[HSE06+SOC] Ca2Zn2As3 [C2/m]: intrinsic conductivity normalised by the scattering time τ along the axis of highest σ at 600 K = 0.0061 ×10¹⁸ per Ω m s, intrinsic conductivity normalised by the scattering time τ along the axis of highest σ at 900 K = 0.14 ×10¹⁸ per Ω m s, σ_2/τ (undoped, 600 K) = 0.0032 ×10¹⁸ per Ω m s, σ_2/τ (undoped, 900 K) = 0.068 ×10¹⁸ per Ω m s, σ/τ (no doping, third principal direction, T = 600 K) = 0.00066 ×10¹⁸ per Ω m s, σ/τ (no doping, third principal direction, T = 900 K) = 0.014 ×10¹⁸ per Ω m s
[r2SCAN+SOC] TbPdAs [Pnma] (remark: The undoped crystal's own electrons and holes change the coefficient by 10 μV/K or more up to 10¹⁹ per cm³ at 300 K, up to 10²⁰ at 600 K and up to 10²⁰ at 900 K, and the second set's often at heavier doping and lower temperature too. Those values, of which some even have their sign reversed, hang on the overlap, and on giving electrons and holes the same relaxation time. r2SCAN can close a real gap. In the DFT code and without spin-orbit coupling, HSE06 gives these bands no gap): conductivity-to-relaxation-time ratio (undoped, a direction, 300 K) = 1.1 ×10¹⁸ per Ω m s, conductivity-to-relaxation-time ratio (undoped, a direction, 600 K) = 2.6 ×10¹⁸ per Ω m s, conductivity-to-relaxation-time ratio (undoped, a direction, 900 K) = 4.5 ×10¹⁸ per Ω m s, σ_bb/τ at zero doping and T = 300 K = 5.7 ×10¹⁸ per Ω m s, σ_bb/τ at zero doping and T = 600 K = 13 ×10¹⁸ per Ω m s, σ_bb/τ at zero doping and T = 900 K = 21 ×10¹⁸ per Ω m s
[HSE06+SOC] Ag8Te3Se [P1]: intrinsic conductivity normalised by the scattering time τ along the axis of highest σ at room temperature = 5.4e-05 ×10¹⁸ per Ω m s, intrinsic conductivity normalised by the scattering time τ along the axis of highest σ at 600 K = 0.032 ×10¹⁸ per Ω m s, intrinsic conductivity normalised by the scattering time τ along the axis of highest σ at 900 K = 0.33 ×10¹⁸ per Ω m s, σ_2/τ (undoped, 300 K) = 3.3e-05 ×10¹⁸ per Ω m s, σ_2/τ (undoped, 600 K) = 0.022 ×10¹⁸ per Ω m s, σ_2/τ (undoped, 900 K) = 0.24 ×10¹⁸ per Ω m s
[HSE06+SOC] Zn2Si2SbAs3 [C2]: ratio of electrical conductivity to relaxation time at 900 K without doping = 0.0014 ×10¹⁸ per Ω m s
[r2SCAN+SOC] Bi2SnSe4 [R-3m] (remark: The undoped crystal's own electrons and holes change the coefficient by 10 μV/K or more up to 10¹⁹ per cm³ at 300 K, up to 10²⁰ at 600 K and up to 10²⁰ at 900 K, and the second set's often at heavier doping and lower temperature too. Those values hang on the gap, and on giving electrons and holes the same relaxation time. r2SCAN usually makes a gap too narrow. HSE06 gives these bands a gap of 0.20 eV): ratio of electrical conductivity to relaxation time at room temperature without doping = 0.24 ×10¹⁸ per Ω m s, ratio of electrical conductivity to relaxation time at 600 K without doping = 1.7 ×10¹⁸ per Ω m s, ratio of electrical conductivity to relaxation time at 900 K without doping = 4.2 ×10¹⁸ per Ω m s
[HSE06+SOC] KYTe2 [R-3m]: ratio of electrical conductivity to relaxation time at 900 K without doping = 0.00027 ×10¹⁸ per Ω m s
[HSE] SmBi [Fm-3m]: ratio of electrical conductivity to relaxation time at room temperature without doping = 120 ×10¹⁸ per Ω m s, ratio of electrical conductivity to relaxation time at 600 K without doping = 120 ×10¹⁸ per Ω m s, ratio of electrical conductivity to relaxation time at 900 K without doping = 120 ×10¹⁸ per Ω m s
[HSE06+SOC] ScCuGe [P-62m]: ratio of electrical conductivity to relaxation time at room temperature without doping = 69 ×10¹⁸ per Ω m s, ratio of electrical conductivity to relaxation time at 600 K without doping = 69 ×10¹⁸ per Ω m s, ratio of electrical conductivity to relaxation time at 900 K without doping = 71 ×10¹⁸ per Ω m s